{"compound": "CrB4", "space_group": "Immm", "system": "+1.6% biaxial strain in the (001) plane", "method": "hybrid DFT (HSE06)", "remark": "without LO-TO splitting", "maximum zone-center phonon frequency (no LO-TO splitting) [1/cm]": 985}
{"compound": "tetragonal Cu₃Ti", "space_group": "P4/mmm", "method": "DFT (PBEsol)", "remark": "without LO-TO splitting", "maximum zone-center phonon frequency (no LO-TO splitting) [1/cm]": 268}
{"compound": "rhombohedral Br₆LuNa₃", "space_group": "R3", "method": "DFT (PBEsol)", "remark": "without LO-TO splitting", "maximum zone-center phonon frequency (no LO-TO splitting) [1/cm]": 171}
{"compound": "Sr2FeO2F2", "space_group": "I4/mmm", "method": "PET-OMat-S (machine-learned potential)", "remark": "without LO-TO splitting", "maximum zone-center phonon frequency (no LO-TO splitting) [1/cm]": 481}
{"compound": "trigonal HfPtS₄", "space_group": "P3̄m1", "system": "+1% biaxial strain in the (0001) plane", "method": "rVV10", "remark": "without LO-TO splitting", "maximum zone-center phonon frequency (no LO-TO splitting) [1/cm]": 318}
{"compound": "orthorhombic Mg₂O₅Zn₃", "space_group": "Imm2", "method": "DFT (r2SCAN)", "remark": "without LO-TO splitting", "maximum zone-center phonon frequency (no LO-TO splitting) [1/cm]": 594}
{"compound": "orthorhombic Cd₅Se₃Te₂", "space_group": "Imm2", "system": "-0.8% biaxial strain in the (010) plane", "method": "hybrid DFT (HSE06)", "remark": "without LO-TO splitting", "maximum zone-center phonon frequency (no LO-TO splitting) [1/cm]": 189}
{"compound": "tetragonal CsF₂", "space_group": "I4/mmm", "system": "+5.4% shear strain between [110] and [001]", "method": "PET-OMAD-S (machine-learned potential)", "remark": "doubtful: the differences between the cells may be largely numerical noise or rounding; without LO-TO splitting", "maximum zone-center phonon frequency (no LO-TO splitting) [1/cm]": 368}
{"compound": "rhombohedral S₃TeZn₄", "space_group": "R3m", "system": "-4.5% uniaxial strain along [0001]", "method": "DFT (r2SCAN)", "remark": "without LO-TO splitting", "maximum zone-center phonon frequency (no LO-TO splitting) [1/cm]": 352}
{"compound": "monoclinic NiO₆Zn₅", "space_group": "C2/m", "system": "+3% shear strain between [100] and [010]", "method": "DFT (r2SCAN)", "remark": "without LO-TO splitting", "maximum zone-center phonon frequency (no LO-TO splitting) [1/cm]": 529}
{"compound": "trigonal C₅NbSi₂Ta₂", "space_group": "P3m1", "method": "DFT (PBEsol)", "remark": "without LO-TO splitting", "maximum zone-center phonon frequency (no LO-TO splitting) [1/cm]": 771}
{"compound": "trigonal Cd₂MgSSe₂", "space_group": "P3m1", "method": "DFT (PBEsol)", "remark": "without LO-TO splitting", "maximum zone-center phonon frequency (no LO-TO splitting) [1/cm]": 274}
{"compound": "rhombohedral KLiO", "space_group": "R3m", "method": "DFT (PBEsol)", "remark": "without LO-TO splitting", "maximum zone-center phonon frequency (no LO-TO splitting) [1/cm]": 470}
{"compound": "rhombohedral dititanium nitride", "space_group": "R3̄m", "method": "SOGGA", "remark": "without LO-TO splitting", "maximum zone-center phonon frequency (no LO-TO splitting) [1/cm]": 644}
{"compound": "trigonal GeRu₅", "space_group": "P3̄m1", "system": "on the lattice of Fe5Ge", "method": "PET-OMat-S (machine-learned potential)", "remark": "without LO-TO splitting", "maximum zone-center phonon frequency (no LO-TO splitting) [1/cm]": 334}
{"compound": "tetragonal Al₃Ni₂Ru", "space_group": "P4/mmm", "method": "PET-OMAD-S (machine-learned potential)", "remark": "without LO-TO splitting", "maximum zone-center phonon frequency (no LO-TO splitting) [1/cm]": 381}
{"compound": "rhombohedral GaLa₄Mg₃", "space_group": "R3̄m", "system": "at 2 GPa", "method": "hybrid DFT (HSE06)", "remark": "without LO-TO splitting", "maximum zone-center phonon frequency (no LO-TO splitting) [1/cm]": 217}
{"compound": "delafossite CuO₂Y", "space_group": "R3̄m", "system": "+4.5% shear strain between [11-20] and [1-100]", "method": "DFT (PBEsol)", "remark": "without LO-TO splitting", "maximum zone-center phonon frequency (no LO-TO splitting) [1/cm]": 675}
{"compound": "tetragonal ScZnZr₂", "space_group": "P4mm", "method": "MACE-MPA-0 (machine-learned potential)", "remark": "without LO-TO splitting", "maximum zone-center phonon frequency (no LO-TO splitting) [1/cm]": 167}
{"compound": "HfSnPtSe6", "space_group": "Cm", "system": "on the lattice of TiSnPtSe6", "method": "rVV10", "remark": "without LO-TO splitting", "maximum zone-center phonon frequency (no LO-TO splitting) [1/cm]": 235}
{"compound": "CaZn3Al", "space_group": "I4mm", "method": "PET-OMat-S (machine-learned potential)", "remark": "without LO-TO splitting", "maximum zone-center phonon frequency (no LO-TO splitting) [1/cm]": 284}
{"compound": "tetragonal RuSi₂", "space_group": "P4/mmm", "method": "SevenNet-l3i5 (machine-learned potential)", "remark": "without LO-TO splitting", "maximum zone-center phonon frequency (no LO-TO splitting) [1/cm]": 471}
{"compound": "YWN3", "space_group": "Pmc21", "method": "DFT (r2SCAN)", "remark": "without LO-TO splitting", "maximum zone-center phonon frequency (no LO-TO splitting) [1/cm]": 945}
{"compound": "orthorhombic CuMgZn₂", "space_group": "Cmmm", "method": "MACE-MPA-0 (machine-learned potential)", "remark": "without LO-TO splitting", "maximum zone-center phonon frequency (no LO-TO splitting) [1/cm]": 272}
{"compound": "AlGa3P4", "space_group": "P3m1", "system": "+3.6% shear strain between [0001] and [1-100]", "method": "DFT (r2SCAN)", "remark": "without LO-TO splitting", "maximum zone-center phonon frequency (no LO-TO splitting) [1/cm]": 451}
{"compound": "MnRh", "space_group": "Pm-3m", "system": "+0.8% biaxial strain in the (110) plane", "method": "HSEsol", "remark": "without LO-TO splitting", "maximum zone-center phonon frequency (no LO-TO splitting) [1/cm]": 236}
{"compound": "Sr2ScSbO6", "space_group": "R-3", "method": "DFT (PBEsol)", "remark": "without LO-TO splitting", "maximum zone-center phonon frequency (no LO-TO splitting) [1/cm]": 763}
{"compound": "rhombohedral Br₂CsIn", "space_group": "R3̄m", "method": "PET-OMAD-S (machine-learned potential)", "remark": "without LO-TO splitting", "maximum zone-center phonon frequency (no LO-TO splitting) [1/cm]": 87}
{"compound": "Hg2GeSiAs4", "space_group": "I-4", "system": "-1% uniaxial strain along [001]", "method": "DFT (r2SCAN)", "remark": "without LO-TO splitting", "maximum zone-center phonon frequency (no LO-TO splitting) [1/cm]": 368}
{"compound": "1T-vanadium(IV) selenide", "system": "+3% shear strain between [1-100] and [11-20]", "method": "DFT (LDA)", "remark": "doubtful; without LO-TO splitting", "maximum zone-center phonon frequency (no LO-TO splitting) [1/cm]": 364}
{"compound": "AgCd2AlS4", "space_group": "I-42m", "method": "DFT (r2SCAN)", "remark": "without LO-TO splitting", "maximum zone-center phonon frequency (no LO-TO splitting) [1/cm]": 428}
{"compound": "PdTl2F6", "space_group": "Fm-3m", "method": "DFT (PBEsol)", "remark": "without LO-TO splitting", "maximum zone-center phonon frequency (no LO-TO splitting) [1/cm]": 585}